Y₂Sc₂AlIn₃N₈ (P2, monoclinic) (-1.5% uniaxial strain parallel to [001]) was studied in CHGNet 0.3.0 (machine-learned potential), where its total energy per atom referenced to zero strain equals 1.330 meV/atom and its applied uniaxial stress (σ > 0 for tension) equals -2.280 GPa.
Within LDA, B₃N₂P (P-6m2, hexagonal) is found to have an E_form of -0.17 eV atom⁻¹.
Ba₂TiSnO₆ (Pmm2, orthorhombic) was studied in PBEsol, where its computed band gap equals 2.14 eV.
Within PBE, NaCrO2 (C2/m) (at 4.5 GPa) is found to have a largest local spin magnetic moment μ_spin of 2.711 μB.
Within PET-OMAD-S (machine-learned potential), CuAuBrI (Pmm2) (at 1.5 GPa) is found to have a volume per atom of 26.4 Å³/atom.
cubic perovskite BaTiO₃ was studied in B3LYP, where its computed minimum direct band gap equals 3.465 eV. Experiment gives it a band gap of 3.41 eV (thermal gap from high-temperature equilibrium conductivity (above 600 C), conductivity minimum vs PO2).
La₂AlRuO₆ (P4/mmm, tetragonal) was studied in PET-OMat-S (machine-learned potential), where its lowest ω_opt(Γ) (< 0 if imaginary) equals -72.49 cm-1.
PbGe (F-43m) was studied in PBE+SOC, where its DOS within ~0.2 eV of E_F equals 0.170 states/eV per atom and its Fermi-surface average of v_F equals 8.000 10⁵ m/s.
Within PBE, Y₄Mn₃Ga₁₆ (P4/mmm, tetragonal) is found to have a net magnetic moment μ of 0.25 μB per atom.
ZnPbO2 (P4mm) (at 3 GPa) was studied in PBEsol, where its volume per atom equals 14.7 Å³/atom.
ZrTi2N3 (C2/m) (-1.2% biaxial strain in the (010) plane) was studied in PBEsol, where its DOS within ~0.4 eV of E_F equals 0.380 states/eV per atom, its total energy per atom referenced to zero strain equals 5.371 meV/atom and its average in-plane stress (σ_xx + σ_yy)/2 (tensile > 0) equals -6.966 GPa.
Within GFN1-xTB (tight binding), Bi₆Te₅Se (P3m1, trigonal) (biaxially strained by -1% in the (0001) plane) is found to have a volume per atom of 29.9 Å³/atom.